Calculated properties

plutonium cadmium antimonide PuCdSb$_{2}$ (P4/nmm) by r2SCAN+rVV10 => Fermi-level DOS including spin-orbit effects 1.00 per eV per atom
intermetallic HfIrPdZn (F$\bar{4}$3m) by r2SCAN => Fermi-level DOS including spin-orbit effects 0.49 per eV per atom
zirconium iridium silicide ZrIrSi (Pnma) by r2SCAN => Fermi-level DOS including spin-orbit effects 0.56 per eV per atom, E$_{coh}$ (SOC) 6.74 eV/atom
intermetallic LaRh$_{2}$Sn$_{2}$ (P4/nmm) by r2SCAN => Fermi-level DOS including spin-orbit effects 0.63 per eV per atom
intermetallic WMo (C2/m) by r2SCAN => Fermi-level DOS including spin-orbit effects 0.41 per eV per atom
actinium platinum gallium silicide Ac$_{2}$Pt$_{3}$GaSi$_{4}$ (P$\bar{4}$m2) by r2SCAN => Fermi-level DOS including spin-orbit effects 0.32 per eV per atom
YCrOTe2 (C2/m) by r2SCAN => Fermi-level DOS including spin-orbit effects 0.23 per eV per atom
Zn$_{3}$AuPtPdZr$_{3}$ (P$\bar{6}$) by r2SCAN => Fermi-level DOS including spin-orbit effects 0.62 per eV per atom
intermetallic La$_{2}$Sn$_{5}$ (Cmmm) by r2SCAN => Fermi-level DOS including spin-orbit effects 0.36 per eV per atom
hafnium zirconium cobalt silicide Hf$_{2}$ZrCo$_{4}$Si$_{4}$ (Immm) by r2SCAN => Fermi-level DOS including spin-orbit effects 0.43 per eV per atom, E$_{coh}$ (SOC) 5.74 eV/atom
hafnium iron silicide Hf$_{2}$FeSi$_{2}$ (P4/mbm) by r2SCAN => Fermi-level DOS including spin-orbit effects 0.33 per eV per atom, E$_{coh}$ (SOC) 5.89 eV/atom
intermetallic Mg$_{6}$InBi (P4/mmm) by r2SCAN => Fermi-level DOS including spin-orbit effects 0.39 per eV per atom